When monoclinic LiNa$_5$O$_6$ (Cm, monoclinic) is calculated with DFT (r2SCAN), the formation enthalpy is -1.2 eV/atom.
We ran r2SCAN+SOC on rhombohedral Pb$_5$Pt$_6$Sn (R32, rhombohedral) and found that its formation enthalpy is -0.3 eV/atom.
We ran DFT (r2SCAN) on rhombohedral La$_2$O$_6$TiZn (R$\bar{3}$, rhombohedral) and found that its formation enthalpy is -3.3 eV/atom.
We ran PET-OMat-S+D3(BJ) (machine-learned potential) on MgCd3HgTe5 (R3m) and found that its formation enthalpy is -0.4 eV/atom.
When orthorhombic GaHf$_3$Ni$_6$Zn$_2$ (Immm, orthorhombic) is calculated with DFT (LDA) (remark: doubtful: it includes the strain energy of another functional's geometry), the formation enthalpy is -0.5 eV/atom.
We ran WC on YPtAl (P-62m) and found that its formation enthalpy is -1.1 eV/atom.
When V2PdCu (P4/mmm) is calculated with DFT (r2SCAN), the formation enthalpy is 0.0 eV/atom.
We ran WC on hexagonal CuLaMg$_2$P$_3$ (P6$_3$/mmc, hexagonal) (remark: doubtful: it includes the strain energy of another functional's geometry) and found that its formation enthalpy is -0.7 eV/atom.
When trigonal Al$_3$C$_4$Si$_2$Ti$_3$ (P$\bar{3}$m1, trigonal) is calculated with DFT (r2SCAN), the formation enthalpy is -0.4 eV/atom.
We ran DFT (r2SCAN) on tetragonal Ca$_5$Mg (P4/mmm, tetragonal) and found that its formation enthalpy is 0.0 eV/atom.
We ran r2SCAN-L on orthorhombic Si$_3$Y$_2$ (Imm2, orthorhombic) and found that its formation enthalpy is -0.6 eV/atom.
When cubic Al$_2$NOSc$_6$ (Fm$\bar{3}$m, cubic) is calculated with SevenNet-0 (machine-learned potential), the formation enthalpy is -1.4 eV/atom.
We ran DFT-PBEsol on SrSb3 (C2/m) and found that its formation enthalpy is -0.4 eV/atom.
When rhombohedral Ni$_3$Y$_2$Zn (R$\bar{3}$m, rhombohedral) is calculated with hybrid DFT (HSE06), the formation enthalpy is -0.3 eV/atom.
When Hf3C2N (I4/mmm) is calculated with optB86b-vdW, the formation enthalpy is -1.4 eV/atom.
We ran DFT (LDA) on rhombohedral Se$_3$Y$_2$ (R$\bar{3}$m, rhombohedral) and found that its formation enthalpy is -1.8 eV/atom.